{"formula": "MnVCaP₂", "sg": "I4̄m2, no. 119", "xc": "r²SCAN+SOC", "remark": "doubtful", "density of states within about 0.2 eV of the Fermi level [states/eV per atom]": 0.470, "largest spin moment on one atom [μB]": 3.061, "largest orbital moment on one atom, in size [μB]": 0.019}
{"formula": "ZrTa2N", "sg": "P4/nmm", "xc": "DFT-r2SCAN", "density of states within about 0.2 eV of the Fermi level [states/eV per atom]": 0.616}
{"formula": "IrGe", "sg": "P2₁3, no. 198", "case": "same cell size and shape as CoGe", "xc": "WC", "density of states within about 0.2 eV of the Fermi level [states/eV per atom]": 0.103}
{"formula": "LaOsH6", "sg": "R-3m", "case": "on the lattice of ThOsH6", "xc": "r²SCAN+SOC", "density of states within about 0.2 eV of the Fermi level [states/eV per atom]": 0.186, "largest spin moment on one atom [μB]": 0.712, "largest orbital moment on one atom, in size [μB]": 0.022}
{"formula": "Zr3C", "sg": "Immm", "xc": "DFT-r2SCAN", "density of states within about 0.2 eV of the Fermi level [states/eV per atom]": 0.824, "mean Fermi velocity [10⁵ m/s]": 2.979, "Drude plasma energy (mean over directions) [eV]": 3.552, "resistivity times mean free path, ρλ (mean over directions) [10⁻¹⁶ Ω m²]": 14.54}
{"formula": "cubic V₂Hf", "sg": "Fd3̄m, no. 227", "case": "same cell size and shape as TaV₂", "xc": "r²SCAN+rVV10", "density of states within about 0.2 eV of the Fermi level [states/eV per atom]": 1.877}
{"formula": "SnZn₂AuLa", "sg": "I4mm, no. 107", "xc": "DFT (LDA)", "density of states within about 0.2 eV of the Fermi level [states/eV per atom]": 0.422}
{"formula": "TiZrNb₂N₄", "sg": "P3m1, no. 156", "xc": "vdW-DF3-opt2", "density of states within about 0.2 eV of the Fermi level [states/eV per atom]": 0.371}
{"formula": "PtSnS₂Te₂", "sg": "P3m1, no. 156", "case": "biaxially strained by +2% in the (0001) plane, cell otherwise fixed", "xc": "HSE06+D3(BJ)", "density of states within about 0.2 eV of the Fermi level [states/eV per atom]": 0.167}
{"formula": "GaIr₂Mo", "sg": "P4/mmm, no. 123", "xc": "BEEF-vdW", "density of states within about 0.2 eV of the Fermi level [states/eV per atom]": 0.452, "mean Fermi velocity [10⁵ m/s]": 5.531}
{"formula": "PdNb₆Ta", "sg": "Pm3̄, no. 200", "xc": "BLYP", "density of states within about 0.2 eV of the Fermi level [states/eV per atom]": 1.499}
{"formula": "VWCN", "sg": "P3m1", "case": "+1.6% uniaxial strain along [11-20]", "xc": "r²SCAN+SOC", "density of states within about 0.2 eV of the Fermi level [states/eV per atom]": 0.181, "mean Fermi velocity [10⁵ m/s]": 2.706, "energy relative to the unstrained cell [meV/atom]": 4.441, "uniaxial stress, positive in tension [GPa]": 9.201}
{"formula": "Ta₂CSn", "sg": "R3̄m, no. 166", "xc": "r²SCAN+SOC", "density of states within about 0.2 eV of the Fermi level [states/eV per atom]": 0.548, "mean Fermi velocity [10⁵ m/s]": 5.224}
{"formula": "Cr₄NbTi", "sg": "F4̄3m, no. 216", "xc": "DFT-HSE06", "density of states within about 0.2 eV of the Fermi level [states/eV per atom]": 0.400}
{"formula": "Cu₈Mn", "sg": "I4/mmm, no. 139", "xc": "DFT-PBEsol", "remark": "not the ground state", "density of states within about 0.2 eV of the Fermi level [states/eV per atom]": 0.449, "spin polarisation near the Fermi level [%]": -38.63, "shear modulus (Hill average) [GPa]": 54.48, "Young's modulus (Hill average) [GPa]": 146.6, "elastic constant C11 [GPa]": 256.0, "elastic constant C12 [GPa]": 78.27}
{"formula": "AlB₄P₄Sb", "sg": "Imm2, no. 44", "xc": "WC", "density of states within about 0.2 eV of the Fermi level [states/eV per atom]": 0.037}
{"formula": "NbWCuAl3", "sg": "R3m", "xc": "DFT-PBEsol", "density of states within about 0.2 eV of the Fermi level [states/eV per atom]": 0.290, "shear modulus (Hill average) [GPa]": 125.5, "Young's modulus (Hill average) [GPa]": 305.5, "elastic constant C11 [GPa]": 333.9, "elastic constant C12 [GPa]": 91.18, "elastic constant C13 [GPa]": 93.71}
{"formula": "Ta₂NbZrGe₂", "sg": "P4mm, no. 99", "xc": "DFT-r2SCAN", "density of states within about 0.2 eV of the Fermi level [states/eV per atom]": 0.404, "Drude plasma energy (mean over directions) [eV]": 4.146, "Drude plasma energy (in the basal plane) [eV]": 4.692, "Drude plasma energy (along c) [eV]": 2.748, "resistivity times mean free path, ρλ (mean over directions) [10⁻¹⁶ Ω m²]": 17.32, "resistivity times mean free path, ρλ (in the basal plane) [10⁻¹⁶ Ω m²]": 14.56}
{"formula": "Ti2Mo", "sg": "Cmcm", "xc": "HSEsol+SOC", "density of states within about 0.2 eV of the Fermi level [states/eV per atom]": 0.769}
{"formula": "Ga2Al2N3As", "sg": "P3m1", "case": "+2% biaxial strain in the (0001) plane", "xc": "rMS-RPBEl", "density of states within about 0.2 eV of the Fermi level [states/eV per atom]": 0.108, "energy relative to the unstrained cell [meV/atom]": 7.979, "mean in-plane stress, positive in tension [GPa]": 4.321}
{"formula": "Al₄YSr", "sg": "F4̄3m, no. 216", "case": "under biaxial strain of +0.5% in the (110) plane", "xc": "DFT-HSE06", "density of states within about 0.2 eV of the Fermi level [states/eV per atom]": 0.465, "energy relative to the unstrained cell [meV/atom]": 0.487, "mean in-plane stress, positive in tension [GPa]": 0.738}
{"formula": "SnTi₃", "sg": "Cmcm, no. 63", "xc": "DFT-HSE06", "density of states within about 0.2 eV of the Fermi level [states/eV per atom]": 0.608}
{"formula": "Mn₂ScSi₂", "sg": "I4/mmm, no. 139", "xc": "LDA+U", "density of states within about 0.2 eV of the Fermi level [states/eV per atom]": 0.633, "spin polarisation near the Fermi level [%]": 27.12, "largest spin moment on one atom [μB]": 1.578}
{"formula": "RhPtZnSn", "sg": "Pmmm", "xc": "MS0", "density of states within about 0.2 eV of the Fermi level [states/eV per atom]": 0.240}
{"formula": "TaHf₂CN₂", "sg": "I4mm, no. 107", "case": "same cell size and shape as Hf₂ZrCN₂", "xc": "DFT-PBEsol", "density of states within about 0.2 eV of the Fermi level [states/eV per atom]": 0.278, "Drude plasma energy (mean over directions) [eV]": 6.650, "Drude plasma energy (in the basal plane) [eV]": 7.747, "Drude plasma energy (along c) [eV]": 3.555, "resistivity times mean free path, ρλ (mean over directions) [10⁻¹⁶ Ω m²]": 9.516, "resistivity times mean free path, ρλ (in the basal plane) [10⁻¹⁶ Ω m²]": 7.270}
{"formula": "Al₃ZnNi₄", "sg": "P4/mmm, no. 123", "xc": "DFT (LDA)", "density of states within about 0.2 eV of the Fermi level [states/eV per atom]": 0.450}
{"formula": "NiPtFe", "sg": "I4mm, no. 107", "xc": "SCAN", "density of states within about 0.2 eV of the Fermi level [states/eV per atom]": 0.699, "mean Fermi velocity [10⁵ m/s]": 4.541, "spin polarisation near the Fermi level [%]": -55.05, "largest spin moment on one atom [μB]": 3.165}
{"formula": "SnIn₂Au₃", "sg": "R32, no. 155", "xc": "TM", "remark": "doubtful: it relaxed to a cell whose proportions differ from the given one's by over 8%", "density of states within about 0.2 eV of the Fermi level [states/eV per atom]": 0.405}
{"formula": "GaHf₂C", "sg": "R3̄m, no. 166", "case": "under uniaxial strain of -1.5% in the [112̄0] direction", "xc": "r²SCAN+SOC", "density of states within about 0.2 eV of the Fermi level [states/eV per atom]": 0.260, "mean Fermi velocity [10⁵ m/s]": 6.642}
{"formula": "SnAg₄Sb", "sg": "P4/mmm, no. 123", "xc": "r²SCAN+SOC", "density of states within about 0.2 eV of the Fermi level [states/eV per atom]": 0.338}
{"formula": "AlCuPt", "sg": "Imm2, no. 44", "xc": "optB86b-vdW", "density of states within about 0.2 eV of the Fermi level [states/eV per atom]": 0.291, "mean Fermi velocity [10⁵ m/s]": 9.229}
{"formula": "Ag₄PdRh", "sg": "Pmmm, no. 47", "xc": "DFT-HSE06", "density of states within about 0.2 eV of the Fermi level [states/eV per atom]": 0.291, "spin polarisation near the Fermi level [%]": -30.83, "shear modulus (Hill average) [GPa]": 38.99, "Young's modulus (Hill average) [GPa]": 105.1, "largest spin moment on one atom [μB]": 0.990, "Poisson's ratio (Hill average)": 0.347}